Calculated properties

dissociative ionization of gaseous VOCl2 into VCl2 + O⁺ + 2 e⁻ by electron impact; r²SCAN-D4//ωB97X-D3(BJ) (remark: not checked against measurements); E_th (thermochemical, 0 K) 19.93 eV
gas-phase dissociative ionization e⁻ + HCOOMe → O2CH + CH3⁺ + 2 e⁻, parent molecule: methyl formate; CCSD(T)//ωB97X-D3(BJ); E_th (thermochemical, 0 K) 13.70 eV
gas-phase dissociative electron attachment e⁻ + SiH2(iBu) → SiH2 + iBu⁻; B2GP-PLYP-D3(BJ)//ωB97X-D3(BJ) (remark: not checked against measurements); E_th (thermochemical, 0 K) 2.68 eV
loss of neutral SiH3 on electron ionization of gas-phase In(SiH3) to leave In⁺ and 2 free electrons; ωB97M-V//ωB97X-D3(BJ) (remark: not checked against measurements); E_th (thermochemical, 0 K) 7.83 eV
dissociative ionization of gaseous PO2H into PO2 + H⁺ + 2 e⁻ by electron impact; PBE0-D3(BJ)//ωB97X-D3(BJ) (remark: not checked against measurements); E_th (thermochemical, 0 K) 16.94 eV
gas-phase dissociative ionization e⁻ + SiF2(OMe) → SiF2 + OCH3⁺ (rearranged) + 2 e⁻; B2GP-PLYP-D3(BJ)//ωB97X-D3(BJ) (remark: not checked against measurements); E_th (thermochemical, 0 K) 10.09 eV
the gas-phase dissociative electron attachment e⁻ + FeO(OH) → Fe(OH)⁻ + O; ωB97M-V//ωB97X-D3(BJ) (remark: not checked against measurements; unsure, as CCSD(T) disagrees; a ground state's spin is unsure); E_th (thermochemical, 0 K) 3.05 eV
gas-phase dissociative ionization e⁻ + AlMe2Ph → AlMePh + CH3⁺ + 2 e⁻; ωB97M-V//ωB97X-D3(BJ) (remark: not checked against measurements); E_th (thermochemical, 0 K) 13.43 eV
dissociative ionization of gaseous AsH(SiH3) into As(SiH3) + H⁺ + 2 e⁻ by electron impact; B2GP-PLYP-D3(BJ)//ωB97X-D3(BJ) (remark: not checked against measurements); E_th (thermochemical, 0 K) 16.42 eV
dissociation of an isolated ClCO molecule into CCl and O⁻ upon capture of a free electron; PBE0-D3(BJ)//ωB97X-D3(BJ) (remark: not checked against measurements); E_th (thermochemical, 0 K) 5.92 eV
the gas-phase dissociative electron attachment e⁻ + Sn(O2CH)2 → Sn(O2CH) + O2CH⁻; B2GP-PLYP-D3(BJ)//ωB97X-D3(BJ) (remark: not checked against measurements); E_th (thermochemical, 0 K) 0.80 eV
F⁻ formation from gaseous W(CF3)F5 by electron-induced ion-pair dissociation, leaving a rearranged W(CF3)F4⁺ fragment; PBE0-D3(BJ)//ωB97X-D3(BJ) (remark: not checked against measurements); E_th (thermochemical, 0 K) 10.06 eV